Calculated properties

## strontium orthogermanate (Sr₂GeO₄) [P2₁/c, No. 14], In at the Ge position (In_Ge), on 1 of 4 sublattice sites
TASK results
net spin moment of the cell: 1 μB
largest spin moment on one atom: 0.526 μB